Calculations on cubic LaCd(100) grown on cubic TaN(100) with r2SCAN+rVV10 yield an ideal work of separation (W_sep) of 2.15 J/m^2, a closest atomic contact across the interface of 2.33 Å and a contact potential difference Φ(LaCd) − Φ(TaN) of -0.282 eV. Calculations on Fm-3m NaCl(100) on P-421m BaTe3(100), fit 2 with r2SCAN+rVV10 yield an ideal work of separation (W_sep) of 0.177 J/m^2, a closest atomic contact across the interface of 3.13 Å and an interface dipole of -0.143 eV. Calculations on P42/mnm IrO2(110) on P42/mnm GeO2(100) with r2SCAN+rVV10 (remark: this method failed a lab check: work of separation) yield an ideal work of separation (W_sep) of 1.11 J/m^2. Calculations on orthorhombic InVO4(010) grown on hexagonal CuScO2(10-10) with r2SCAN+rVV10 yield an ideal work of separation (W_sep) of 1.30 J/m^2, a closest atomic contact across the interface of 1.88 Å and an interface dipole of 1.80 eV.